{"formula": "2H-SiC", "sg": "P63mc", "case": "started as wurtzite", "xc": "PET-MAD-S 1.6 (machine-learned potential)", "energy relative to the R3m structure [meV/atom]": 9.90}